Mg2AuGa2 in C2/m
functional: r2SCAN+SOC
density of states within about 0.4 eV of the Fermi level: 0.282 states/eV per atom

Cu3SbSe4 in I-42m, Mo substituting for Cu (site 1 of 2), 16.7% Mo
functional: r2SCAN+D3(BJ)-ATM
density of states within about 0.4 eV of the Fermi level: 0.254 states/eV per atom
spin polarisation near the Fermi level: 31.96 %
net spin moment of the cell: 1.034 μB
largest spin moment on one atom: 0.901 μB

V5S8 in C2/m, Ni substituting for S (site 2 of 3), 1 in 16
functional: r²SCAN
remark: doubtful
density of states within about 0.4 eV of the Fermi level: 0.483 states/eV per atom
spin polarisation near the Fermi level: 57.81 %
net spin moment of the cell: 12.75 μB
largest spin moment on one atom: 1.877 μB

Sn3Ge5 in P-4m2, Sb_Ge center (next to 2 Ge and 2 Sn), 1 in 20
functional: HSE06
density of states within about 0.4 eV of the Fermi level: 0.122 states/eV per atom

LaInO in P4/nmm, neutral H interstitial, 24-atom cell
functional: HSE06
density of states within about 0.4 eV of the Fermi level: 0.321 states/eV per atom

ScCuGa2 in P4/mmm, Zr_Sc center, 1 in 8
functional: HSE06
density of states within about 0.4 eV of the Fermi level: 0.389 states/eV per atom

Zr2In9 in P-3m1, Nb_Zr center, 1 in 6
functional: r²SCAN
density of states within about 0.4 eV of the Fermi level: 0.406 states/eV per atom

Fe5Al6 in Immm
functional: PBEsol
density of states within about 0.4 eV of the Fermi level: 0.864 states/eV per atom
spin polarisation near the Fermi level: -42.05 %
shear modulus (Hill average): 68.88 GPa
Young's modulus (Hill average): 179.3 GPa
largest spin moment on one atom: 1.813 μB
Poisson's ratio (Hill average): 0.301

Fe5Pt3 in Cmmm, Ga substituting for Pt (next to 8 Fe and 4 Pt), 1 in 12
functional: r²SCAN
density of states within about 0.4 eV of the Fermi level: 0.613 states/eV per atom
spin polarisation near the Fermi level: -55.12 %
net spin moment of the cell: 64.2 μB
largest spin moment on one atom: 3.192 μB

Mn2PtNi3 in P2/m
functional: PBEsol
remark: doubtful: it relaxed to a cell whose proportions differ from the given one's by over 8%
density of states within about 0.4 eV of the Fermi level: 1.004 states/eV per atom
spin polarisation near the Fermi level: 32.72 %
largest spin moment on one atom: 3.270 μB

WTi2SiC4 in Pm, P_C center (next to 1 Si, 2 Ti and 1 W), 1 in 16
functional: r²SCAN
density of states within about 0.4 eV of the Fermi level: 0.328 states/eV per atom

Sc3MnAl3Si2 in P31m, neutral Si-on-Al antisite, 27-atom cell
functional: PBEsol
remark: not the ground state
density of states within about 0.4 eV of the Fermi level: 0.531 states/eV per atom
spin polarisation near the Fermi level: -42.11 %
net spin moment of the cell: 3.159 μB
largest spin moment on one atom: 1.634 μB

NbW3S2Se6 in Imm2
functional: r²SCAN
density of states within about 0.4 eV of the Fermi level: 0.325 states/eV per atom

Y4LuP5 in I4/m
functional: PBEsol
density of states within about 0.4 eV of the Fermi level: 0.130 states/eV per atom

Ta3NbTi2C6 in P3m1, neutral v_Ti center (site 1 of 2), 48-atom cell
functional: r²SCAN
density of states within about 0.4 eV of the Fermi level: 0.270 states/eV per atom

KTiS2 in R-3m
functional: MS0
density of states within about 0.4 eV of the Fermi level: 0.599 states/eV per atom

Ba8Au2AgP in P2/m, neutral v_Au center, 24-atom cell
functional: TM
density of states within about 0.4 eV of the Fermi level: 1.056 states/eV per atom

LaPd4Sn6 in I-42m
functional: PBEsol
density of states within about 0.4 eV of the Fermi level: 0.516 states/eV per atom
shear modulus (Hill average): 19.37 GPa
Young's modulus (Hill average): 54.36 GPa
elastic constant C11: 125.9 GPa
elastic constant C12: 69.23 GPa
elastic constant C13: 82.27 GPa

Y5Si3 in Fmmm, Ga_Si center (10-fold site), 1 in 12
functional: PBEsol
density of states within about 0.4 eV of the Fermi level: 1.079 states/eV per atom

MnPd8 in I4/mmm, neutral v_Pd center (next to 2 Mn and 10 Pd), 27-atom cell
functional: PBEsol
density of states within about 0.4 eV of the Fermi level: 1.263 states/eV per atom
spin polarisation near the Fermi level: 16.13 %
net spin moment of the cell: 14.39 μB
largest spin moment on one atom: 3.907 μB

FePt3Ni2 in Cmmm, neutral v_Ni center (site 2 of 3), 36-atom cell
functional: PBEsol
density of states within about 0.4 eV of the Fermi level: 1.250 states/eV per atom
spin polarisation near the Fermi level: -29.01 %
net spin moment of the cell: 31.41 μB
largest spin moment on one atom: 3.060 μB

Zr5Sn3S in P63/mcm, neutral Zr_Sn center, 36-atom cell
functional: HSE06
density of states within about 0.4 eV of the Fermi level: 0.412 states/eV per atom

Pd2AuIn in P4/mmm, neutral H interstitial, 32-atom cell
functional: HISS
density of states within about 0.4 eV of the Fermi level: 0.165 states/eV per atom

La2Pd3ZnGe4 in P-4m2, neutral Zn interstitial, 30-atom cell
functional: BEEF-vdW
density of states within about 0.4 eV of the Fermi level: 0.395 states/eV per atom

TaSnS3Se in P3m1, Ga_Sn center, 1 in 4
functional: vdW-DF2
density of states within about 0.4 eV of the Fermi level: 0.515 states/eV per atom

YScSb2 in P-3m1, neutral v_Y center, 36-atom cell
functional: mBEEF
density of states within about 0.4 eV of the Fermi level: 0.248 states/eV per atom

Ir4Ni5 in I4/mmm, neutral v_Ir center, 27-atom cell
functional: HSE06
density of states within about 0.4 eV of the Fermi level: 0.837 states/eV per atom

Au5Ag4Al in P4/mmm
functional: r²SCAN
density of states within about 0.4 eV of the Fermi level: 0.259 states/eV per atom

TiPtAuCu in I-4m2, neutral v_Au center, 32-atom cell
functional: PBEsol
density of states within about 0.4 eV of the Fermi level: 0.645 states/eV per atom

TiCoAl in P63/mmc
functional: r²SCAN
density of states within about 0.4 eV of the Fermi level: 0.329 states/eV per atom

SrCa3Ag4 in Pmm2, Pb substituting for Ag (next to 2 Ag, 6 Ca and 1 Sr), 1 in 16
functional: PBEsol
density of states within about 0.4 eV of the Fermi level: 0.559 states/eV per atom

Y2BiO2 in I4/mmm, Sn_Bi center, 1 in 5
functional: LDA
density of states within about 0.4 eV of the Fermi level: 0.158 states/eV per atom